Task: estimate the HSE06 result for hexagonal Si2W(10-11) surface (terminated by half a plane of Si over Si, from the bulk band edges).
Answer: ionization potential (IP) 4.63 eV